DFT results

Compound & Symmetry & Functional & ε1 at 633 nm & Imaginary permittivity ε″ at 633 nm \\
\hline
NdMn2Si2 & I4/mmm & r2SCAN & 13 & 16 \\
Ba5Al5Bi & P-6m2 & r2SCAN & 2.4 & 17 \\
Y8Si3PTe3 & R-3m & r²SCAN+rVV10 & 5.1 & 13 \\
Ta5VMo6 & Immm & r2SCAN & -2.2 & 18 \\
Mg4In5Sn2 & P2/m & r2SCAN & -31 & 17 \\
AuRhSe4 & P2/m & r2SCAN & 11 & 21 \\
NaLi2In6 & Immm & r2SCAN & 4.9 & 33 \\
HfTiNi2Cu2Ga2 & P-4m2 & r2SCAN & 5.2 & 14 \\
ordered Nb3W0.5Mo0.5 & Amm2 & r2SCAN & -3.1 & 22 \\
LaY2Ag & P4/mmm & r2SCAN & -5.6 & 17 \\
HfVRh6 & P4/mmm & r2SCAN & -15 & 43 \\
PdPtAl2 & Fm-3m & r2SCAN & -7.2 & 2.4 \\
Zr2AgZn & P4mm & r2SCAN & -1.2 & 28 \\
La2Pt4AuAl3 & P-4m2 & r2SCAN & -5.4 & 14 \\
La2Ag4ZnAl3 & P-4m2 & r2SCAN & -5.1 & 15 \\
LaCu & Pm-3m & r2SCAN & -1.7 & 15 \\
DyNiGe2 & Immm & r2SCAN & 4.3 & 19 \\
ScNiCuGa & F-43m & r2SCAN & -4.1 & 16 \\
Mg2Cu & I4/mcm & r2SCAN & -25 & 9.8 \\
ThCr2B6 & Immm & r2SCAN & -2.4 & 19 \\
Y3Mg3CuGa2 & P-62m & r2SCAN & -4.3 & 22 \\
Ca3YAl8 & P3m1 & r2SCAN & -1.2 & 19 \\
Ba2SrGe2 & C2/c & r2SCAN & 10 & 12 \\
Ag2Au3Al2 & C2/m & r2SCAN & -6.5 & 18 \\
Ca3GaSi3 & Imm2 & r2SCAN & 7.7 & 6.8 \\
CaAgZn4 & F-43m & r2SCAN & -18 & 33 \\
CaPd5 & P6/mmm & r2SCAN & -11 & 17 \\
Hg2GaCl & P2_1/m & r²SCAN+rVV10 & 12 & 12 \\
Hf2Ru3Ga2 & C2/m & r2SCAN & 13 & 20 \\
LaScTe2 & R-3m & r²SCAN+rVV10 & 0.03 & 3.2 \\
Y5Ir4Sn & P4/mmm & r2SCAN & -6.4 & 12 \\
Ca4Au3 & R-3m & r2SCAN & -11 & 5.9 \\